With r2SCAN, we obtain for the strontium europium gold phosphide SrEuAu2P2 (P-3m1, No. 164) a magnetization of 0.60 T and a spin polarization P at the Fermi energy of 83 %. With r2SCAN, we obtain for the rubidium magnesium mercury fluoride Rb2Mg3HgF12 (R-3m, No. 166) a magnetization of 0.083 T. With r2SCAN, we obtain for the lanthanum magnesium chromium nitride LaMg2CrN4 (Pmn2_1, No. 31) a magnetization of 0.11 T. With r2SCAN, we obtain for Ba14SrIr intermetallic (Imm2, No. 44) a magnetization of 0.001 T and a spin polarization P at the Fermi energy of 6 %. Calculations on Zr3Ir intermetallic (I-42m, No. 121) with r2SCAN yield a magnetization of 0.034 T and a spin polarization P at the Fermi energy of 8 %. Calculations on Ba7PdBi2O2 (I4/mmm) with r2SCAN+rVV10 yield a magnetization of 0.022 T and a spin polarization P at the Fermi energy of 45 %. Calculations on the sodium silver plutonium chloride NaAgPuCl5 (C2/c, No. 15) with r2SCAN+U yield a magnetization of 0.25 T. With r2SCAN+rVV10, we obtain for the yttrium indium oxide Y3InO (P1, No. 1) a magnetization of 0.089 T and a spin polarization P at the Fermi energy of 40 %.